Simulation summary

Formula; Space group; Method; Result
orthorhombic Pt2La5Si2; Cmce, #64; r2SCAN; "number of electrons in occupied 3p states per Si atom 2.9; DOS-weighted average of E − EF over occupied Si 3p states -2.01 eV"
orthorhombic AlInCa2O5; Cmc21, #36; r2SCAN; "number of electrons in occupied 2p states per O atom 5.2; centroid of the occupied O 2p PDOS (E_VBM = 0) -1.83 eV"
monoclinic PbLi2GeSe4; Cm, #8; r2SCAN; "number of electrons in occupied 6s states per Pb atom 1.9; centroid of the occupied Pb 6s PDOS (E_VBM = 0) -7.28 eV; number of electrons in occupied 6p states per Pb atom 1.5; number of electrons in occupied 4s states per Ge atom 1.3; centroid of the occupied Ge 4s PDOS (E_VBM = 0) -9.31 eV; number of electrons in occupied 4p states per Ge atom 2.3"
tetragonal BiRh4Sr2As3; P-4m2, #115; r2SCAN; "number of electrons in occupied 4s states per As atom 1.7; DOS-weighted average of E − EF over occupied As 4s states -11.75 eV; number of electrons in occupied 4p states per As atom 3.7; DOS-weighted average of E − EF over occupied As 4p states -4.10 eV"
monoclinic ZnCl2; P21/c, #14; r2SCAN+rVV10; "number of electrons in occupied 3d states per Zn atom 10; centroid of the occupied Zn 3d PDOS (E_VBM = 0) -4.98 eV; number of electrons in occupied 3p states per Cl atom 5.6; centroid of the occupied Cl 3p PDOS (E_VBM = 0) -1.62 eV"
monoclinic Bi3TlLi2S6; C2/m, #12; r2SCAN; "number of electrons in occupied 6s states per Tl atom 1.9; centroid of the occupied Tl 6s PDOS (E_VBM = 0) -4.51 eV; number of electrons in occupied 6p states per Tl atom 1.1; number of electrons in occupied 6s states per Bi atom 1.9; centroid of the occupied Bi 6s PDOS (E_VBM = 0) -10.46 eV; number of electrons in occupied 6p states per Bi atom 2.2"
Sr2IrCuIn4; Amm2; r2SCAN; "number of electrons in occupied 5p states per In atom 2.4; DOS-weighted average of E − EF over occupied In 5p states -2.62 eV"
tetragonal In4HgZr5; P4/mmm, #123; r2SCAN; "number of electrons in occupied 5p states per In atom 2.3; DOS-weighted average of E − EF over occupied In 5p states -2.80 eV"
La2MnFeSi4; Amm2; r2SCAN; "number of electrons in occupied 5d states per La atom 2.3; DOS-weighted average of E − EF over occupied La 5d states -2.73 eV; number of electrons in occupied 4f states per La atom 0.2; DOS-weighted average of E − EF over occupied La 4f states -1.80 eV; number of electrons in occupied 3d states per Mn atom 5.6; DOS-weighted average of E − EF over occupied Mn 3d states -3.01 eV"
monoclinic Y6CSe2; P21/c, #14; r2SCAN+rVV10; "number of electrons in occupied 4d states per Y atom 2.1; DOS-weighted average of E − EF over occupied Y 4d states -1.94 eV; number of electrons in occupied 2p states per C atom 3.3; DOS-weighted average of E − EF over occupied C 2p states -2.46 eV; number of electrons in occupied 4p states per Se atom 4.5; DOS-weighted average of E − EF over occupied Se 4p states -5.02 eV"
trigonal Fe2CdI2Br6; P-3, #147; r2SCAN+U+rVV10; "number of electrons in occupied 4p states per Br atom 5.5; centroid of the occupied Br 4p PDOS (E_VBM = 0) -2.38 eV"
orthorhombic GaZnAg2Ba; Imm2, #44; r2SCAN; "number of electrons in occupied 5p states per Ba atom 6.0; DOS-weighted average of E − EF over occupied Ba 5p states -13.66 eV; number of electrons in occupied 4d states per Ag atom 9.9; DOS-weighted average of E − EF over occupied Ag 4d states -4.93 eV; number of electrons in occupied 3d states per Zn atom 10; DOS-weighted average of E − EF over occupied Zn 3d states -7.33 eV"
hexagonal In3Ca; P63/mmc, #194; r2SCAN; "number of electrons in occupied 5s states per In atom 1.3; DOS-weighted average of E − EF over occupied In 5s states -5.04 eV; number of electrons in occupied 5p states per In atom 2.1; DOS-weighted average of E − EF over occupied In 5p states -2.78 eV"
CaCuAgGa2; I-4m2; r2SCAN; "number of electrons in occupied 4p states per Ga atom 2.8; DOS-weighted average of E − EF over occupied Ga 4p states -2.55 eV"
tetragonal ordered MgIn3.75Ga0.25; P4/mmm, #123; r2SCAN; "number of electrons in occupied 4p states per Ga atom 1.7; DOS-weighted average of E − EF over occupied Ga 4p states -3.65 eV"
Zr2TiZnC; P4/mmm; r2SCAN; "number of electrons in occupied 4d states per Zr atom 3.2; DOS-weighted average of E − EF over occupied Zr 4d states -2.14 eV; number of electrons in occupied 3d states per Ti atom 2.8; DOS-weighted average of E − EF over occupied Ti 3d states -1.81 eV; number of electrons in occupied 3d states per Zn atom 9.9; DOS-weighted average of E − EF over occupied Zn 3d states -6.83 eV"
monoclinic C9H6O4; P21/c, #14; r2SCAN+rVV10; "number of electrons in occupied 2p states per C atom 2.5; centroid of the occupied C 2p PDOS (E_VBM = 0) -5.92 eV; number of electrons in occupied 1s states per H atom 0.6; centroid of the occupied H 1s PDOS (E_VBM = 0) -6.24 eV; number of electrons in occupied 2p states per O atom 4.3; centroid of the occupied O 2p PDOS (E_VBM = 0) -4.92 eV"
BiSc2O2; I4/mmm; r2SCAN; "number of electrons in occupied 6s states per Bi atom 1.8; DOS-weighted average of E − EF over occupied Bi 6s states -11.02 eV; number of electrons in occupied 6p states per Bi atom 3.8; DOS-weighted average of E − EF over occupied Bi 6p states -2.47 eV; number of electrons in occupied 3d states per Sc atom 1.3; DOS-weighted average of E − EF over occupied Sc 3d states -5.04 eV"
monoclinic PuNa2SbSe4; P2/m, #10; r2SCAN+rVV10; "number of electrons in occupied 6d states per Pu atom 2.1; number of electrons in occupied 5f states per Pu atom 5.3; centroid of the occupied Pu 5f PDOS (E_VBM = 0) -0.62 eV; number of electrons in occupied 5s states per Sb atom 1.9; centroid of the occupied Sb 5s PDOS (E_VBM = 0) -8.26 eV; number of electrons in occupied 5p states per Sb atom 2.3"
monoclinic PdBa8O2; C2/m, #12; r2SCAN+rVV10; "number of electrons in occupied 5p states per Ba atom 5.9; DOS-weighted average of E − EF over occupied Ba 5p states -14.33 eV; number of electrons in occupied 4d states per Pd atom 9.7; DOS-weighted average of E − EF over occupied Pd 4d states -2.95 eV; number of electrons in occupied 2p states per O atom 5.3; DOS-weighted average of E − EF over occupied O 2p states -3.93 eV"
monoclinic PaMn2F11; C2/c, #15; r2SCAN+U; "number of electrons in occupied 2p states per F atom 5.5; centroid of the occupied F 2p PDOS (E_VBM = 0) -3.20 eV"
tetragonal Zn4Ni5Mo; P4/mmm, #123; r2SCAN; "number of electrons in occupied 4d states per Mo atom 5.3; DOS-weighted average of E − EF over occupied Mo 4d states -2.94 eV; number of electrons in occupied 3d states per Ni atom 9.0; DOS-weighted average of E − EF over occupied Ni 3d states -1.87 eV; number of electrons in occupied 3d states per Zn atom 10; DOS-weighted average of E − EF over occupied Zn 3d states -7.45 eV"
K3Sc3US8; R-3m; r2SCAN+rVV10; "number of electrons in occupied 3p states per K atom 6.0; centroid of the occupied K 3p PDOS (E_VBM = 0) -14.21 eV; number of electrons in occupied 3d states per Sc atom 1.6; number of electrons in occupied 6d states per U atom 2.4; number of electrons in occupied 5f states per U atom 2.9; centroid of the occupied U 5f PDOS (E_VBM = 0) -0.75 eV"
monoclinic RuCrGdO6; Cc, #9; r2SCAN+U; "number of electrons in occupied 5d states per Gd atom 1.0; centroid of the occupied Gd 5d PDOS (E_VBM = 0) -3.77 eV; number of electrons in occupied 4f states per Gd atom 7.1; centroid of the occupied Gd 4f PDOS (E_VBM = 0) -3.27 eV; number of electrons in occupied 3d states per Cr atom 3.9; centroid of the occupied Cr 3d PDOS (E_VBM = 0) -3.23 eV"